{"compound": "orthorhombic GaCdAgTe3", "space_group": "C2221", "method": "DFT-HSE06", "theoretical direct band gap [eV]": 1.23, "theoretical E_g^SOC [eV]": 0.98}
{"compound": "(114)-oriented tetragonal Nb5Si2As surface", "space_group": "I4/mcm", "method": "DFT-r2SCAN", "specific surface energy [J/m2]": 2.22}
{"compound": "(001)-oriented tetragonal SnZnCu2S4 surface", "space_group": "I-42m", "observed": "SnZnCu2S4 (I-4): ionisation energy 5.28 eV (single crystal, XPS)", "method": "r2SCAN+rVV10", "IP [eV]": 5.01}
{"compound": "triclinic CdAgF6", "space_group": "P-1", "method": "DFT-HSE06", "theoretical direct band gap [eV]": 2.00}
{"compound": "Ti6CN2", "space_group": "P42/mnm", "system": "dilute Ca solute", "method": "DFT-r2SCAN", "solution energy of Ca [eV]": 3.15, "solution enthalpy ΔH_sol of Ca at the solid solubility limit [eV]": 3.15, "volume change per Ca solute atom [Å3]": 9.5}
{"compound": "rhombohedral Sn15MnNi16O48", "space_group": "R3", "method": "r2SCAN+U", "remark": "the magnetic order is undecided", "maximum local magnetic moment [Bohr magnetons]": 2.67, "J_s [T]": 0.04, "energy of the lowest non-ferromagnetic order relative to the ferromagnetic state [meV per magnetic atom]": -4}
{"compound": "MgGa2SiN4", "space_group": "Pmn21", "method": "DFT-r2SCAN", "bulk elastic modulus [GPa]": 193}
{"compound": "Gd5Ru2O12", "space_group": "C2/m", "method": "DFT-r2SCAN", "net magnetization [μ_B/atom]": 0.00}
{"compound": "orthorhombic Pt2MoSi3", "space_group": "Pmc21", "method": "DFT-r2SCAN", "formation energy per atom [eV/atom]": -0.65}
{"compound": "(121)-oriented tetragonal IrCo4 surface", "space_group": "I4/m", "method": "DFT-r2SCAN", "specific surface energy [J/m2]": 2.22}
{"compound": "orthorhombic SnAg2SrS4", "space_group": "I222", "method": "DFT-r2SCAN", "shear modulus of elasticity [GPa]": 15, "modulus of elasticity [GPa]": 41}
{"compound": "orthorhombic Zr3Ce5O16", "space_group": "C222", "method": "DFT-r2SCAN", "formation energy per atom [eV/atom]": -3.69}
{"compound": "tetragonal TiZr3O8", "space_group": "I-42m", "method": "a learned potential, harmonic, on a structure that the potential relaxed and DFT didn't", "lowest Γ-point optical phonon frequency from a machine-learned potential (negative if imaginary) [cm^-1]": 113, "maximum phonon frequency at Γ from a machine-learned interatomic potential (no NAC) [cm^-1]": 754, "lowest phonon frequency at cell-doubling wavevectors from a machine-learning potential (negative if imaginary) [cm^-1]": -18, "wavenumber of the largest imaginary mode from a machine-learned force field (written as negative, 0 if absent) [cm^-1]": -33, "MLIP maximum phonon frequency [cm^-1]": 914}
{"compound": "trigonal Tm2O2Se", "space_group": "P-3m1", "method": "DFT-r2SCAN", "formation energy per atom [eV/atom]": -3.50}
{"compound": "wolframite-type ScTaO4", "space_group": "P2/c", "method": "DFT-HSE06", "theoretical direct band gap [eV]": 5.83}
{"compound": "Zr26SnO54", "space_group": "R-3m", "method": "DFT-HSE06", "theoretical bandgap energy [eV]": 4.93}
{"compound": "orthorhombic CuPtLa2", "space_group": "Pmc21", "method": "DFT-r2SCAN", "bulk elastic modulus [GPa]": 70}
{"compound": "(100)-oriented gamma-Ca2GeO4 surface", "method": "band alignment in G0W0 (on r2SCAN's bands)", "G0W0 ionization potential of the most stable surface [eV]": 6.52, "EA (G0W0, most stable surface) [eV]": -0.02}
{"compound": "rhombohedral HgMgTe2", "space_group": "R3m", "system": "Na_Mg center", "method": "the study of a defect (r2SCAN+rVV10, against HSE06's band edges)", "formation energy of the defect with the Fermi level at mid-gap, under growth conditions that favour it [eV]": 0.64, "mid-gap defect formation energy minimised over sites and allowed chemical potentials [eV]": 0.64}
{"compound": "cubic Cr4InLiS8", "space_group": "F-43m", "system": "transition: Curie", "method": "r2SCAN fit to orders, Monte Carlo", "T_C (energy-mapping method) [K]": 82}
{"compound": "(101)-oriented tetragonal NiNb4Si surface", "space_group": "P4/mcc", "system": "non-spin-polarized", "method": "DFT-r2SCAN", "specific surface energy [J/m2]": 2.58}
{"compound": "Hf2BeAl3", "space_group": "R-3m", "system": "(10-11) surface", "method": "the study of adsorption in HSE06 (starting from r2SCAN's structures)", "E_ads of OH (HSE06) [eV]": -1.53, "chlorine adsorption energy calculated with the HSE06 hybrid functional [eV]": -1.94, "HSE06 adsorption energy of Cl relative to that of OH [eV]": -0.408}
{"compound": "Lu2CoRu3", "space_group": "R-3m", "system": "(0001) surface", "method": "DFT-r2SCAN", "work function [eV]": 2.89}
{"compound": "(112)-oriented tetragonal AlZn2CaSi surface", "space_group": "I4mm", "method": "RPBE", "C adsorption energy (RPBE) [eV]": 2.81}